Formula & Space group & Theory & Result \\
\hline
Lu2SeS & P4/mmm & SOGGA & calculated energy gap 0.00 eV \\
tetragonal BaMn2PAs & I4mm & DFT (PBEsol) & bulk modulus B0 88 GPa \\